Simulation summary

## an O dangling bond (backed by two Hf) with Cl in place of the O near the interface of amorphous HfO2 on monolayer MoS2, 1.2 Å into the amorphous HfO2 from interface 2
HSE06+D3(BJ) results
remark: one site in one model; shallow levels aren't counted
stable charge across the gap of monolayer MoS2: 0.00 e